Simulation summary

Crystal  Space group  System  Functional  Remark  Fermi-contact hyperfine coupling a for silicon-29 [MHz]  ²⁹Si anisotropic hyperfine parameter b (with A∥ = a + 2b) [MHz]
silicon  -  (Zn_{Si} + B_{Si}) complex, charge 0, spin 1/2, about Cs symmetry, nucleus: Si with 3 Si at 2.33 to 2.36 Å and 1 Zn at 2.34 Å, 4.02 Å from the atom with the most spin  HSE  the ground state is unsure; probably depends on the cell's size; rough, as it's sensitive to the k-mesh; the isotropic part lacks core polarization  16.1  -1.55
β-silicon nitride  P6_3/m  (V_{N} + P_{Si}) complex, charge +1, spin 1/2, on the N site with 3 Si at a mean 1.74 Å, about C1 symmetry, nucleus: Si with 4 N at 1.72 to 1.75 Å, 2.91 Å from the atom with the most spin  HSE  this charge is never the stable one; the isotropic part lacks core polarization  -22.2  -1.99